Relaxed structures from a DFT study of these cases:
- an O vacancy with added F near the interface of amorphous Al2O3 on SnO(001)
- an O vacancy near the interface of amorphous Al2O3 on SnO(001)

They can include metastable forms and reference structures, such as a clean host or a free molecule. Learned potentials proposed many of the starting structures, and made any amorphous part.

A periodic cell (Al50FO122Sn48, charge +1), relaxed in HSE06+D3(BJ):
221
Lattice="10.7281 0 0 0 10.7281 0 0 0 28.4067" pbc="T T T"
Sn 7.1 1.93 1.72
Sn 4.558 4.584 1.708
Sn 9.964 4.71 1.691
Sn 7.169 7.341 1.698
Sn 9.71 10.088 1.712
Sn 1.757 2.002 1.751
Sn 1.838 7.427 1.867
Sn 4.308 9.952 1.889
O 8.564 3.344 2.746
O 3.253 5.997 2.82
O 8.625 6.028 2.843
O 5.658 0.542 2.889
O 0.307 0.728 2.876
O 3.203 3.307 2.935
O 5.94 5.908 2.859
O 0.591 6.108 2.949
O 5.722 8.587 2.885
O 8.412 8.711 2.93
O 0.359 8.787 2.862
O 2.97 0.63 2.994
O 8.332 0.679 3
O 5.882 3.223 2.986
O 0.508 3.412 2.983
O 3.035 8.65 3.193
Sn 9.78 2.046 4.017
Sn 7.269 4.626 3.975
Sn 1.888 4.683 4.045
Sn 9.831 7.388 4.015
Sn 4.446 1.946 4.072
Sn 4.527 7.235 4.066
Sn 7.059 9.999 4.05
Sn 1.621 10.085 4.104
Sn 1.764 1.93 6.533
Sn 7.127 1.9 6.516
Sn 4.579 4.545 6.519
Sn 9.946 4.627 6.517
Sn 1.828 7.296 6.536
Sn 7.196 7.272 6.528
Sn 4.38 9.907 6.536
Sn 9.744 9.983 6.538
O 5.706 0.511 7.633
O 8.573 3.269 7.6
O 3.255 5.907 7.62
O 3.017 0.541 7.685
O 0.337 0.616 7.665
O 8.378 0.595 7.741
O 3.2 3.228 7.667
O 5.939 5.885 7.689
O 0.585 5.973 7.734
O 8.622 5.957 7.657
O 5.761 8.566 7.679
O 0.39 8.658 7.651
O 5.888 3.196 7.774
O 0.515 3.293 7.767
O 3.086 8.58 7.812
O 8.438 8.636 7.763
Sn 4.452 1.855 8.807
Sn 9.804 1.937 8.792
Sn 1.906 4.604 8.798
Sn 7.271 4.575 8.793
Sn 4.513 7.214 8.803
Sn 9.874 7.291 8.817
Sn 7.059 9.948 8.81
Sn 1.703 9.965 8.816
Sn 9.987 4.481 11.248
Sn 4.566 4.577 11.243
Sn 1.772 1.807 11.261
Sn 7.147 7.187 11.32
Sn 1.903 7.263 11.279
Sn 9.73 9.934 11.28
Sn 7.161 1.756 11.368
Sn 4.377 9.827 11.386
O 0.291 0.558 12.346
O 3.308 5.879 12.318
O 3.384 3.139 12.397
O 8.59 3.2 12.41
O 0.64 5.914 12.419
O 8.702 5.882 12.375
O 0.383 8.584 12.371
O 2.947 0.465 12.508
O 5.644 0.464 12.509
O 8.341 0.454 12.518
O 0.598 3.204 12.486
O 6.031 5.681 12.474
O 5.766 8.47 12.496
O 8.464 8.506 12.588
O 3.063 8.522 12.686
F 6.038 3.008 12.944
Sn 9.936 7.206 13.38
Sn 1.993 4.495 13.53
Sn 9.877 1.886 13.637
Sn 4.285 1.683 13.741
Sn 7.458 4.623 13.701
Sn 4.475 7.161 13.72
Sn 7.063 9.849 13.679
Sn 1.637 9.904 13.68
O 10.503 4.58 15.638
Al 10.426 6.541 15.917
O 1.529 6.274 16.072
O 3.1 8.809 16.392
Al 1.374 4.558 16.575
O 0.118 8.218 16.664
O 8.957 6.071 16.921
O 2.583 3.461 16.967
Al 1.899 7.738 16.969
Al 9.547 4.399 17.125
O 8.889 0.053 17.305
O 0.55 1.629 17.301
O 8.645 2.986 17.584
Al 3.87 9.795 17.576
O 5.827 4.046 17.668
Al 9.873 9.302 17.65
Al 2.18 2.003 17.795
O 3.385 0.71 17.861
Al 9.694 1.527 17.893
O 8.315 8.548 17.958
O 5.655 9.413 17.966
O 0.297 4.731 18.069
Al 7.337 10.224 18.189
Al 6.97 2.985 18.387
Al 8.362 6.861 18.388
O 4.36 6.712 18.48
O 6.714 1.241 18.697
O 1.725 7.122 18.652
O 6.756 6.643 18.896
Al 5.745 5.147 19.018
Al 5.537 7.912 18.97
O 3.036 9.335 19.077
O 10.704 9.44 19.215
Al 0.502 5.941 19.389
O 9.585 1.244 19.606
O 9.46 6.204 19.588
O 2.208 1.96 19.652
Al 3.24 6.181 19.696
Al 3.01 0.29 19.809
O 7.081 4.09 19.806
Al 1.583 8.591 19.933
O 7.677 10.123 19.966
O 1.899 5.031 20.179
O 4.569 5.163 20.417
Al 6.421 0.786 20.465
Al 9.533 10.088 20.456
O 4.557 0.603 20.634
O 5.679 8.405 20.692
Al 2.093 3.321 20.79
O 0.544 7.295 20.776
O 2.991 7.381 21.024
Al 9.979 2.031 21.079
O 1.897 10.014 21.074
O 8.929 8.479 21.305
O 6.242 2.302 21.415
Al 9.402 6.695 21.365
Al 7.218 9.016 21.527
O 0.566 3.076 21.566
Al 7.24 3.892 21.574
O 10.059 0.409 21.829
O 3.557 3.182 21.78
O 8.843 3.161 21.814
O 7.859 5.816 21.894
Al 4.458 7.933 21.904
Al 4.618 1.809 21.95
Al 1.478 6.445 22.074
O 6.841 10.688 22.094
Al 4.334 4.852 22.209
O 10.574 5.601 22.331
O 4.979 6.499 22.714
Al 2.093 9.493 22.73
Al 10.102 3.92 22.903
O 2.623 5.301 22.883
O 3.851 9.224 22.95
O 6.003 4.33 22.993
Al 6.716 6.356 23.128
O 6.884 8.248 23.083
O 1.489 7.86 23.219
Al 10.489 0.583 23.547
O 4.381 1.088 23.535
Al 7.363 0.623 23.603
O 1.354 10.623 23.821
O 10.489 2.311 23.893
O 7.279 2.279 24.113
O 8.923 10.692 24.1
O 9.111 4.411 24.32
Al 4.659 9.989 24.334
O 3.985 3.679 24.624
Al 2.65 4.835 24.611
Al 5.85 3.358 24.658
O 7.128 6.638 24.83
O 6.4 10.406 24.811
Al 1.447 7.452 24.923
Al 6.919 8.445 24.886
Al 3.72 1.839 25.066
O 1.065 4.31 25.173
O 5.125 8.421 25.251
Al 8.377 3.005 25.397
O 2.886 6.443 25.395
O 10.671 6.727 25.446
Al 0.479 2.559 25.532
O 3.585 10.621 25.601
O 2.08 1.841 25.669
Al 10.081 5.036 25.673
Al 1.668 0.011 25.773
O 1.421 8.921 25.791
O 10.67 0.587 25.918
O 5.277 2.045 25.865
O 6.969 4.036 25.878
Al 9.067 10.604 25.88
O 8.465 8.863 26.005
Al 7.056 5.719 26.328
Al 4.314 7.213 26.286
Al 6.296 0.749 26.41
O 8.001 1.178 26.417
O 9.846 3.326 26.419
Al 9.594 7.557 26.649
O 8.765 5.984 26.836
O 5.543 6.237 26.985
Al 3.864 9.998 27.342
O 3.407 8.245 27.419
Al 1.589 8.702 27.573
O 5.485 10.537 27.584
O 2.123 10.416 27.667
O 10.681 8.148 27.871
